SrLaMnRhO6 [R3], couplings: orders, transition: Curie, tesla: 5 by UppASD on a fit to orders in r²SCAN+U -> ΔS_max magnitude (0–5 T) 2.1 J/(kg K), maximum volumetric magnetic entropy change for a field change of 5 T 14 mJ/(cm³ K)
Lu2NiMnO6 [P21/c], couplings: orders-hse06, transition: Curie, tesla: 5 by classical Monte Carlo in a field (on HSE06's couplings and r²SCAN+U's moments) -> ΔS_max magnitude (0–5 T) 5.4 J/(kg K), maximum volumetric magnetic entropy change for a field change of 5 T 47 mJ/(cm³ K)